Calculated properties

[CCSD(T)//ωB97X-D3(BJ)] gas-phase dissociative ionization e⁻ + TeH(OMe) → TeH⁺ + OCH3 + 2 e⁻ (remark: not checked against measurements): thermochemical threshold Eth(0 K) = 11.07 eV
[r2SCAN-D4//ωB97X-D3(BJ)] dissociative attachment process e + PtOCl → Cl + PtO⁻ in the gas phase (remark: not checked against measurements; a ground state's spin is unsure): thermochemical threshold Eth(0 K) = 1.44 eV
[ωB97M-V//ωB97X-D3(BJ)] fragmentation of gaseous C₃F₃ into CF₂ and C₂F⁻ upon electron capture, parent molecule: trifluoropropargyl radical (remark: not checked against measurements): thermochemical threshold Eth(0 K) = 0.78 eV
[B2GP-PLYP-D3(BJ)//ωB97X-D3(BJ)] gas-phase dissociative electron attachment e⁻ + Ga(vinyl)3 → Ga(vinyl)2⁻ + C2H3 (remark: not checked against measurements): thermochemical threshold Eth(0 K) = 2.43 eV
[r2SCAN-D4//ωB97X-D3(BJ)] gas-phase ion-pair formation e⁻ + Ga(NEt2)3 → Ga(NEt2)2⁻ + NEt2⁺ (rearranged) + e⁻ (remark: not checked against measurements): thermochemical threshold Eth(0 K) = 6.58 eV
[r2SCAN-D4//ωB97X-D3(BJ)] gas-phase electron-impact dissociative ionization GeOBr + e⁻ → Br⁺ + GeO + 2e⁻ (remark: not checked against measurements): thermochemical threshold Eth(0 K) = 13.04 eV
[ωB97M-V//ωB97X-D3(BJ)] the gas-phase dissociative ionization e⁻ + ZrF3(NMe2) → ZrF2(NMe2) + F⁺ + 2 e⁻ (remark: not checked against measurements): thermochemical threshold Eth(0 K) = 24.09 eV
[ωB97M-V//ωB97X-D3(BJ)] gas-phase DEA reaction GeCl₄ + e⁻ → GeCl₃ + Cl⁻ (remark: not checked against measurements): thermochemical threshold Eth(0 K) = 0.18 eV